orthorhombic Ni5CoZrSi6 in Cmm2 by LAK (remark: doubtful: it includes the strain energy of another functional's geometry) -> E_mix (ref. ZrCo6Si6 and ZrNi6Si6, both P6/mmm) 2.340 meV atom⁻¹